DFT results

1. Mg at the Σ5 (310)[001] symmetric tilt grain boundary in bcc Mo, 1.27 solute atoms per nm²: RPBE (remark: the same calculation in r2SCAN missed its lab check) ΔE_seg of the lowest-energy segregation site vs. the most stable bulk Mo site (negative = favourable) -0.22 eV